First-principles data

compound & space group & system & functional & remark & E$_{form}$ [eV] \\
\hline
cesium gallium phosphide (CsGaP) & Immm & neutral H at an interstitial site ($\mathrm{H_{i}}$), 30-atom cell, from the pure elements & optPBE-vdW & doubtful: it includes the strain energy of another functional's geometry & 0.1 \\
Y-Sc-Rh compound YSc$_{2}$Rh$_{3}$ & P4/mmm & neutral missing Rh atom ($\mathrm{v_{Rh}}$) (13-fold site), 24-atom cell, from the pure elements & HSE06 hybrid DFT & doubtful: it includes the strain energy of another functional's geometry & 2.6 \\
Nb-W compound Nb$_{3}$W$_{4}$ & R-3m & neutral Nb antisite on the W site ($\mathrm{Nb_{W}}$) (next to 4 Nb and 4 W), 28-atom cell, W-rich & r2SCAN meta-GGA & - & 0.3 \\
magnesium zinc sulfide (Mg$_{2}$Zn$_{3}$S$_{5}$) & I-4m2 & neutral O at an interstitial site ($\mathrm{O_{i}}$), 50-atom cell, from the pure elements & DFT (PBEsol) & - & -0.7 \\
rhombohedral Y2Fe17 & R-3m & neutral Fe vacancy (13-fold site), 38-atom cell, Y-rich & MACE-MPA-0 (machine-learned potential) & - & 1.8 \\
manganese chloride (MnCl$_{4}$) & P2/c & neutral missing Cl atom ($\mathrm{v_{Cl}}$) (1-fold site), 30-atom cell, Cl-rich & rVV10 & - & 1.1 \\
Ti-Ir-Pt compound TiIrPt$_{2}$ & P4/mmm & neutral missing Ir atom ($\mathrm{v_{Ir}}$), 32-atom cell, from the pure elements & HSE06 hybrid DFT & doubtful: it includes the strain energy of another functional's geometry & 1.8 \\
Ti-Zn-Bi compound Ti$_{6}$ZnBi & Pm-3 & neutral Zn antisite on the Bi site ($\mathrm{Zn_{Bi}}$), 32-atom cell, from the pure elements & optPBE-vdW & doubtful: it includes the strain energy of another functional's geometry & -0.4 \\
Ca-Pd-Ni compound CaPdNi$_{2}$ & R-3m & neutral missing Pd atom ($\mathrm{v_{Pd}}$) (6-fold site), 36-atom cell, from the pure elements & r2SCAN+rVV10 & doubtful: it includes the strain energy of another functional's geometry & 2.4 \\
rubidium potassium palladium fluoride (Rb$_{2}$KPdF$_{6}$) & I4/m & neutral missing Rb atom ($\mathrm{v_{Rb}}$), 30-atom cell, from the pure elements & r2SCAN-L & doubtful: it includes the strain energy of another functional's geometry & 3.8 \\
CdZn$_{3}$S$_{3}$Te & P3m1 & neutral missing Zn atom ($\mathrm{v_{Zn}}$) (site 4 of 6), 48-atom cell, from the pure elements & MS1 & doubtful: it includes the strain energy of another functional's geometry & 3.1 \\
In$_{5}$AlP$_{2}$As$_{4}$ & P3m1 & neutral missing P atom ($\mathrm{v_{P}}$) (next to 4 In), 48-atom cell, from the pure elements & DFT-LDA & doubtful: it includes the strain energy of another functional's geometry & 2.5 \\
Zr-Nb compound Zr$_{2}$Nb & P4/nmm & neutral Zr antisite on the Nb site ($\mathrm{Zr_{Nb}}$), 24-atom cell, Nb-rich & DFT (PBEsol) & - & 0.2 \\
ScIn6AlN8 & C2/m & neutral In vacancy (site 1 of 3), 32-atom cell, from the pure elements & MACE-MPA-0 (machine-learned potential) & - & 2.0 \\
La$_{2}$Ni$_{2}$GeSi & P-6m2 & neutral missing Ge atom ($\mathrm{v_{Ge}}$), 24-atom cell, from the pure elements & r2SCAN+rVV10 & doubtful: it includes the strain energy of another functional's geometry & 3.0 \\
Mg-Sc-Pt compound Mg$_{2}$Sc$_{2}$Pt$_{3}$ & R-3m & neutral Pt antisite on the Sc site ($\mathrm{Pt_{Sc}}$), 49-atom cell, from the pure elements & HSE06 hybrid DFT & doubtful: it includes the strain energy of another functional's geometry & 1.7 \\
Zn3S2Te & Imm2 & neutral Te-on-S antisite, 30-atom cell, from the pure elements & r2SCAN meta-GGA & - & 1.1 \\
Cu2ZnAlTe4 & I-42m, no. 121 & neutral point defect Al_Cu, 32-atom supercell, referenced to the pure elements & r2SCAN+rVV10+SOC & doubtful: it includes the strain energy of another functional's geometry & -1.3 \\
lead tin sulfide (Pb$_{4}$SnS$_{5}$) & C2/m & neutral Sn antisite on the Pb site ($\mathrm{Sn_{Pb}}$) (site 1 of 2), 30-atom cell, from the pure elements & r2SCAN+rVV10 & - & 0.5 \\
In$_{3}$Ga$_{5}$P$_{7}$As & Cm & neutral missing In atom ($\mathrm{v_{In}}$) (site 2 of 3), 32-atom cell, from the pure elements & DFT (PBEsol) & doubtful: it relaxed to a cell whose proportions differ from the given one's by over 8% & 3.7 \\
Cu6InO8Cl & Fm-3m & neutral Cu vacancy, 32-atom cell, from the pure elements & HSE06 hybrid DFT & doubtful: it includes the strain energy of another functional's geometry & 2.3 \\
Mg$_{3}$Zn$_{3}$S$_{4}$Te$_{2}$ & P3m1 & neutral missing Te atom ($\mathrm{v_{Te}}$) (next to 4 Mg), 36-atom cell, from the pure elements & HSE06 hybrid DFT & doubtful: it includes the strain energy of another functional's geometry & 2.4 \\
Pd-Cu-Sn compound PdCuSn & I4/mmm & neutral Sn antisite on the Cu site ($\mathrm{Sn_{Cu}}$), 30-atom cell, from the pure elements & r2SCAN meta-GGA & - & 0.3 \\
hafnium platinum oxide (HfPt$_{2}$O$_{6}$) & P-31m & neutral missing O atom ($\mathrm{v_{O}}$), 27-atom cell, from the pure elements & OFR2 & doubtful: it includes the strain energy of another functional's geometry & 2.7 \\
Cd$_{2}$Zn$_{4}$S$_{3}$Se$_{3}$ & Pmm2 & neutral missing Se atom ($\mathrm{v_{Se}}$) (site 2 of 3), 24-atom cell, from the pure elements & r2SCAN meta-GGA & - & 3.8 \\
Zr-Pt-Cu-Al compound Zr$_{3}$PtCu$_{2}$Al$_{3}$ & P31m & neutral missing Cu atom ($\mathrm{v_{Cu}}$), 27-atom cell, from the pure elements & r2SCAN meta-GGA & - & 2.2 \\
ScPtNiSn & F-43m & neutral Ni-on-Sn antisite, 32-atom cell, from the pure elements & r2SCAN meta-GGA & - & 1.1 \\
titanium rhodium zinc germanide (TiRh$_{4}$Zn$_{2}$Ge) & P4/mmm & neutral Ti antisite on the Rh site ($\mathrm{Ti_{Rh}}$), 32-atom cell, from the pure elements & PET-OMAD-S (machine-learned potential) & - & 1.3 \\
silver gold gallium fluoride (Ag$_{2}$AuGaF$_{6}$) & C2/m & neutral O at an interstitial site ($\mathrm{O_{i}}$), 30-atom cell, from the pure elements & r2SCAN+D3(BJ) & - & 1.7 \\
Mg5NiO6 & C2/m & neutral H interstitial, 36-atom cell, from the pure elements & HSE06 hybrid DFT & doubtful: it includes the strain energy of another functional's geometry & 2.3 \\
Ti-Nb-Mo-Al compound TiNb$_{2}$Mo$_{4}$Al & R-3m & neutral Al antisite on the Mo site ($\mathrm{Al_{Mo}}$) (14-fold site), 32-atom cell, from the pure elements & MS1 & doubtful: it includes the strain energy of another functional's geometry & -0.6 \\
rubidium oxide (RbO$_{8}$) & P4/mmm & neutral O self-interstitial ($\mathrm{O_{i}}$), 36-atom cell, O-rich & r2SCAN+D4 & doubtful: a missing or small moment may come from starting with too little spin, or none & 2.5 \\